Hf3TiIn (Cmcm), (001) surface, 6.5 Å film | PET-OMAD-S (machine-learned potential) | γ_surf: 1.60 J/m2
SrPbZnReO₆ (I4̄, tetragonal) | r2SCAN | density: 8.473 g/cc | average nearest-neighbor distance: 2.077 Å | a-axis length: 5.549 Å | c lattice constant: 8.179 Å | mean Sr–neighbor distance (12 nearest neighbors): 2.823 Å | mean Pb–neighbor distance (12 nearest neighbors): 2.823 Å
In7As6Sb (P1), neutral In vacancy (site 1 of 7), 28-atom cell, from the pure elements | r2SCAN | E_form: 3.46 eV
Sc₃ZrPd₁₂ intermetallic (P4/mmm, tetragonal), Ti on the Sc site (site 2 of 2), 1 of 6 replaced | r²SCAN+rVV10 | energy of substitution: 0.75 eV
Hf5VRu4 (P4/mmm), (110) surface, 9.1 Å film | PBEsol (remark: doubtful) | γ_surf: 2.37 J/m2
(100)-oriented VWAsP surface (Pmn2₁, orthorhombic), film thickness 9.8 Å | r²SCAN+SOC | average DOS within approximately ±0.2 eV of the Fermi level: 0.600 states/eV per atom
4H-AgI, 2D sheet, 4 layers thick | r2SCAN | electron affinity χ: 3.80 eV
La₃CrAlS₇ (lanthanum chromium aluminum sulfide) (P6₃, hexagonal), neutral S-site vacancy (site 2 of 3), simulation box of 24 atoms | r²SCAN+rVV10 | net μ_spin per cell: 8 μ_B | maximum spin magnetic moment on a single atom: 3.675 μ_B
WMo₂Ru₅ intermetallic (Fmm2, orthorhombic), neutral Ru-on-Mo antisite defect, 32-atom supercell, referenced to the pure elements | r2SCAN | E_form: -0.18 eV
(100)-oriented KGeNO surface (Pca2₁, orthorhombic), film thickness 5.7 Å | HSE06 | calculated minimum direct band gap: 3.374 eV
CsCuSe (cesium copper selenide) (Cmcm, orthorhombic), (100) face, film thickness 5.4 Å | HISS+SOC | electron affinity χ: 0.66 eV
RhSbS₃ (P2₁/m, monoclinic) | rVV10 | minimum optical phonon frequency ω_min at the Γ point (imaginary modes negative): 58.04 cm-1
LaScGe₂O₇ (C2, monoclinic) | HISS | calculated widest DOS gap near the Fermi level E_F: 6.797 eV | calculated occupied-unoccupied gap: 6.797 eV
MgZr₂Pd₉ intermetallic (P4/mmm, tetragonal), neutral Mg-on-Pd antisite defect (site 2 of 4), 24-atom supercell, referenced to the pure elements | r²SCAN+SOC (remark: doubtful: it includes the strain energy of another functional's geometry) | E_form: 0.47 eV
Ti₂AlSn intermetallic (P4/mmm, tetragonal), neutral native Al interstitial, 32-atom supercell, referenced to the pure elements | PBEsol | E_form: 3.20 eV
Ag₆TaNbS₈ (silver tantalum niobium sulfide) (P4̄m2, tetragonal), neutral Nb-on-Ag antisite defect (site 2 of 3), 32-atom supercell, referenced to the pure elements | r²SCAN+D3(BJ) | E_form: 0.18 eV
La₈CuSn₂ intermetallic (P1̄, triclinic) | HSE06 (remark: doubtful: it includes the strain energy of another functional's geometry) | heat of formation: -0.38 eV per atom
NiCu6 (C2/m), (001) surface, 22.5 Å film | PBEsol | γ_surf: 1.93 J/m2
YNbN₂ (yttrium niobium nitride) (P6₃/mmc, hexagonal), Ta on the Nb site, 1 of 8 replaced | PBEsol | average DOS within approximately ±0.4 eV of the Fermi level: 0.037 states/eV per atom
Ni₂GeO₄ (Fd3̄m, cubic), Cr on the Ge site, 1 of 4 replaced | PBEsol+DMFT | largest persistent d-electron local moment in the paramagnet: 1.919 μ_B | instantaneous d-shell moment (maximum over sites): 2.240 μ_B
KCaBr₃ (potassium calcium bromide) (R3̄, rhombohedral), (112̄0) face, film thickness 7.6 Å | HSE12 | calculated minimum direct band gap: 5.840 eV
Cu3Au-type TiPt₃, Mo on the Pt site, 1 of 24 replaced | r²SCAN+SOC (remark: doubtful) | average DOS within approximately ±0.4 eV of the Fermi level: 0.480 states/eV per atom
Sc₄InSnC₂ (scandium indium tin carbide) (P6̄m2, hexagonal), (112̄0) face, film thickness 5.0 Å | AM05 | work function φ: 2.89 eV
Hf₂RuAl₃ intermetallic (R3̄m, rhombohedral), neutral C in an interstitial position, 24-atom supercell, referenced to the pure elements | HSE06 (remark: doubtful: it includes the strain energy of another functional's geometry) | E_form: 1.22 eV